Relaxed structures from a DFT study of the aqueous equilibrium [Sn(C6H5O7)(H2O)]⁻ ⇌ [Sn(C6H4O7)(H2O)]²⁻ + H⁺; ligand, in any protonation state: citrate

They can include metastable forms and fragments. Learned potentials proposed many of the starting structures.

A dissolved species (6 C, 4 H, 7 O and 1 Sn atoms, charge -2, singlet), relaxed in B3LYP-D4 in a continuum of water:
18
pbc="F F F"
Sn -1.403 1.569 2.253
O 0.024 0.206 1.592
C 0.222 0.287 0.198
C -0.896 -0.488 -0.543
C -2.342 -0.034 -0.352
O -2.677 0.692 0.669
O -3.186 -0.414 -1.179
C 1.622 -0.262 -0.161
C 1.864 -1.691 0.342
O 2.44 -1.833 1.459
O 1.477 -2.649 -0.389
C 0.149 1.776 -0.272
O -0.439 2.595 0.54
O 0.597 2.118 -1.373
H -0.697 -0.511 -1.624
H -0.864 -1.532 -0.194
H 1.742 -0.239 -1.253
H 2.368 0.409 0.288

A dissolved species (6 C, 6 H, 8 O and 1 Sn atoms, charge -2, singlet), relaxed in B3LYP-D4 in a continuum of water:
21
pbc="F F F"
Sn 2.137 -0.289 -1.788
O 0.662 0.72 -0.742
C -0.401 -0.039 -0.212
C -1.703 0.749 -0.387
C -1.98 1.171 -1.836
O -2.478 2.32 -2.022
O -1.725 0.344 -2.756
C -0.146 -0.372 1.3
C 0.636 0.735 2.003
O 0.014 1.693 2.52
O 1.91 0.625 2.024
C -0.487 -1.43 -0.897
O 0.556 -1.793 -1.582
O -1.458 -2.171 -0.71
H -2.553 0.134 -0.05
H -1.67 1.64 0.255
H 0.434 -1.303 1.377
H -1.11 -0.527 1.803
O 2.928 -0.951 0.292
H 2.539 -0.337 1.034
H 3.895 -0.919 0.373

A dissolved species (6 C, 6 H, 8 O and 1 Sn atoms, charge -2, singlet), relaxed in B3LYP-D4 in a continuum of water:
21
pbc="F F F"
Sn -1.135 -1.273 -2.461
O -0.645 0.843 -0.881
C 0.344 0.402 0.043
C -0.306 -0.405 1.185
C -1.243 -1.56 0.84
O -1.858 -2.09 1.783
O -1.362 -1.985 -0.371
C 1.081 1.628 0.623
C 0.157 2.7 1.221
O -0.986 2.862 0.684
O 0.593 3.384 2.179
C 1.353 -0.491 -0.718
O 0.988 -0.969 -1.857
O 2.456 -0.725 -0.207
H -0.887 0.284 1.818
H 0.482 -0.819 1.834
H 1.808 1.31 1.38
H 1.645 2.117 -0.19
O -0.47 -3.247 -2.854
H -1.055 1.643 -0.443
H -0.959 -3.609 -3.609

A dissolved species (6 C, 4 H, 7 O and 1 Sn atoms, charge -2, singlet), relaxed in B3LYP-D4 in a continuum of water:
18
pbc="F F F"
Sn -2.597 0.644 -1.801
O -1.745 0.668 0.097
C -0.492 0.011 0.119
C 0.604 0.976 -0.385
C 0.466 1.568 -1.788
O -0.648 1.475 -2.445
O 1.448 2.161 -2.263
C -0.253 -0.431 1.581
C 1.008 -1.236 1.933
O 2.136 -0.688 1.773
O 0.841 -2.391 2.421
C -0.515 -1.229 -0.829
O -1.469 -1.256 -1.706
O 0.361 -2.097 -0.755
H 1.592 0.503 -0.327
H 0.63 1.835 0.307
H -1.139 -1.004 1.888
H -0.229 0.494 2.18

A dissolved species (6 C, 6 H, 8 O and 1 Sn atoms, charge -2, singlet), relaxed in B3LYP-D4 in a continuum of water:
21
pbc="F F F"
Sn -1.958 -1.688 -0.621
O -1.222 0.047 0.253
C 0.067 0.372 -0.217
C -0.052 1.221 -1.505
C -0.813 0.612 -2.688
O -0.734 1.207 -3.783
O -1.515 -0.454 -2.537
C 0.8 1.17 0.865
C 0.98 0.452 2.209
O 0.909 -0.813 2.251
O 1.231 1.179 3.208
C 0.889 -0.901 -0.59
O 0.214 -1.99 -0.77
O 2.112 -0.827 -0.771
H 0.941 1.524 -1.868
H -0.586 2.15 -1.242
H 0.253 2.108 1.04
H 1.805 1.455 0.513
O -1.122 -2.558 1.806
H -0.405 -1.89 1.967
H -1.794 -2.376 2.481

A dissolved species with 12 outer waters (6 C, 28 H, 19 O and 1 Sn atoms, charge -2, singlet), relaxed in B3LYP-D4 in a continuum of water:
54
pbc="F F F"
Sn -3.106 0.662 -1.278
O -2.301 0.583 0.67
C -1.131 -0.216 0.735
C 0.088 0.638 0.339
C 0.041 1.359 -0.997
O -1.009 1.323 -1.743
O 1.062 1.989 -1.345
C -1.026 -0.739 2.186
C 0.149 -1.652 2.53
O 1.312 -1.154 2.544
O -0.105 -2.855 2.834
C -1.233 -1.407 -0.265
O -2.167 -1.325 -1.16
O -0.426 -2.338 -0.207
H 1.003 0.033 0.339
H 0.235 1.415 1.105
H -1.965 -1.257 2.416
H -0.956 0.149 2.832
O -1.952 4.483 -1.333
H -1.141 4.413 -1.895
H -2.139 5.431 -1.279
O 3.28 -2.499 3.968
H 2.931 -3.408 3.861
H 2.603 -1.968 3.486
O -2.014 3.309 1.227
H -1.952 3.695 0.326
H -2.072 2.339 1.079
O -2.463 -4.055 2.213
H -2.942 -4.159 3.047
H -1.627 -3.583 2.46
O -0.746 1.933 -4.39
H -0.899 1.731 -3.434
H -1.624 1.918 -4.798
O 1.737 -4.78 3.296
H 1.057 -4.074 3.126
H 1.369 -5.314 4.016
O 0.312 4.144 -2.902
H 0.688 3.415 -2.353
H -0.069 3.653 -3.656
O 3.428 0.515 -1.154
H 2.619 1.067 -1.096
H 3.276 -0.245 -0.543
O 0.629 -0.546 -4.728
H 1.53 -0.417 -4.354
H 0.188 0.325 -4.654
O 3.237 -0.35 -3.733
H 3.327 -0.039 -2.794
H 3.774 0.266 -4.253
O -4.292 0.642 2.516
H -4.378 1.59 2.692
H -3.54 0.58 1.874
O 3.068 -1.699 0.485
H 3.89 -1.981 0.914
H 2.441 -1.539 1.229

A dissolved species with 12 outer waters (6 C, 30 H, 20 O and 1 Sn atoms, charge -2, singlet), relaxed in B3LYP-D4 in a continuum of water:
57
pbc="F F F"
Sn -0.351 0.076 -3.024
O 0.184 1.817 -1.131
C 0.671 1.08 -0.013
C -0.485 0.413 0.763
C -1.501 -0.442 0.018
O -2.329 -1.069 0.72
O -1.542 -0.506 -1.257
C 1.449 2.021 0.925
C 0.647 3.235 1.392
O -0.215 3.724 0.592
O 0.891 3.711 2.53
C 1.612 -0.014 -0.566
O 1.444 -0.375 -1.784
O 2.466 -0.515 0.183
H -1.079 1.202 1.255
H -0.07 -0.201 1.575
H 1.817 1.469 1.797
H 2.329 2.412 0.386
O -0.445 -2.064 -3.285
H -0.198 2.65 -0.75
H -0.014 -2.345 -4.107
O 2.688 -4.586 -1.436
H 1.776 -4.195 -1.329
H 2.73 -4.874 -2.36
O -2.326 -0.938 3.465
H -2.323 -0.98 2.479
H -3.075 -1.492 3.732
O -2.705 3.607 2.05
H -2.336 4.229 2.708
H -1.967 3.532 1.414
O -1.802 -5.018 -0.192
H -2.009 -5.761 -0.778
H -2.537 -4.364 -0.334
O -1.002 5.494 3.487
H -0.293 4.858 3.221
H -1.092 6.04 2.679
O -0.922 6.38 0.77
H -0.681 5.425 0.679
H -1.795 6.454 0.356
O -3.019 -2.811 -3.314
H -3.064 -3.677 -3.745
H -2.05 -2.561 -3.332
O -3.659 -3.08 -0.635
H -3.467 -2.944 -1.594
H -3.227 -2.318 -0.179
O 2.716 2.608 4.241
H 2.819 3.27 4.94
H 2.062 3.006 3.613
O 0.307 -3.413 -1.062
H 0.016 -2.941 -1.887
H -0.435 -4.007 -0.807
O 4.191 -2.28 -1.074
H 3.564 -1.671 -0.615
H 3.682 -3.116 -1.198
O 4.372 -1.17 -3.581
H 5.248 -1.404 -3.92
H 4.333 -1.583 -2.68

A dissolved species with 12 outer waters (6 C, 32 H, 21 O and 1 Sn atoms, charge -2, singlet), relaxed in B3LYP-D4 in a continuum of water:
60
pbc="F F F"
Sn -1.369 -0.329 -2.383
O -1.255 1.709 -0.54
C -0.095 1.459 0.245
C -0.41 0.427 1.347
C -1.108 -0.844 0.892
O -1.785 -1.484 1.729
O -0.936 -1.265 -0.306
C 0.398 2.775 0.882
C -0.665 3.53 1.684
O -1.873 3.439 1.308
O -0.277 4.234 2.655
C 1.012 0.922 -0.694
O 0.676 0.544 -1.876
O 2.176 0.888 -0.268
H -1.029 0.899 2.123
H 0.526 0.116 1.839
H 1.267 2.581 1.521
H 0.725 3.459 0.08
O -0.449 -2.18 -3.003
H -1.811 2.321 0.008
H -0.712 -2.346 -3.922
O -0.263 0.441 -4.825
H -0.594 -0.187 -5.486
H 0.689 0.214 -4.711
O -2.209 -5.867 2.5
H -2.384 -5.153 1.834
H -3.088 -6.181 2.758
O 1.666 -2.573 -0.214
H 1.961 -2.654 -1.145
H 0.792 -2.145 -0.285
O 4.328 0.247 -1.841
H 3.909 0.181 -2.721
H 3.562 0.465 -1.254
O 2.322 4.368 3.468
H 2.33 5.09 4.113
H 1.382 4.316 3.16
O 2.141 -2.656 -3.003
H 2.312 -3.51 -3.427
H 1.145 -2.527 -3.036
O -4.049 4.679 2.361
H -3.252 4.24 1.962
H -4.355 5.301 1.685
O 5.164 -2.296 -1.199
H 4.874 -1.378 -1.426
H 6.121 -2.226 -1.072
O -1.153 -4.378 -1.608
H -0.915 -3.562 -2.13
H -1.631 -4.944 -2.231
O 2.358 -0.052 -3.935
H 2.408 -1.026 -3.807
H 1.848 0.233 -3.139
O -2.669 -3.893 0.667
H -2.36 -3.029 1.027
H -2.135 -4.035 -0.151
O -2.08 5.717 4.127
H -2.902 5.502 3.64
H -1.404 5.202 3.624
O -2.199 -0.57 4.288
H -2.63 -1.309 4.741
H -2.041 -0.898 3.37

A dissolved species with 12 outer waters (6 C, 30 H, 20 O and 1 Sn atoms, charge -2, singlet), relaxed in B3LYP-D4 in a continuum of water:
57
pbc="F F F"
Sn -2.285 -1.148 -1.152
O -1.486 0.665 -0.481
C -0.273 1.006 -1.112
C -0.572 1.801 -2.404
C -1.479 1.134 -3.434
O -1.617 1.731 -4.535
O -2.072 0.035 -3.187
C 0.563 1.872 -0.166
C 1.034 1.215 1.127
O 0.881 -0.034 1.3
O 1.58 1.975 1.973
C 0.532 -0.261 -1.523
O -0.123 -1.374 -1.561
O 1.724 -0.177 -1.85
H 0.361 2.083 -2.915
H -1.065 2.743 -2.115
H -0.029 2.759 0.106
H 1.459 2.252 -0.678
O -1.205 -1.833 1.075
H -0.443 -1.204 1.091
H -1.713 -1.606 1.889
O -2.391 1.426 1.94
H -2.006 1.158 1.064
H -2.336 0.625 2.501
O 0.592 -1.039 3.864
H 0.946 -1.953 3.742
H 0.734 -0.625 2.977
O 2.535 1.002 4.362
H 2.235 1.365 3.492
H 1.966 0.214 4.458
O 1.723 -3.484 3.163
H 2.229 -3.008 2.461
H 1.014 -3.929 2.652
O -0.709 3.293 3.105
H -1.333 2.643 2.7
H 0.163 2.982 2.792
O 1.438 -3.571 -0.837
H 0.867 -3.999 -0.163
H 0.884 -2.837 -1.184
O 3.264 1.961 -2.666
H 2.681 1.23 -2.356
H 3.59 1.664 -3.528
O -3.339 0.647 -6.358
H -3.689 -0.168 -5.969
H -2.721 1.003 -5.67
O -0.206 -4.345 1.307
H -0.657 -3.465 1.239
H -0.911 -5.008 1.317
O 2.824 -2.036 1.055
H 2.219 -1.267 1.136
H 2.419 -2.577 0.337
O -2.09 -0.917 3.498
H -1.147 -1.004 3.8
H -2.639 -1.343 4.172
O -0.356 4.098 -5.074
H -0.757 4.392 -5.905
H -0.809 3.242 -4.868
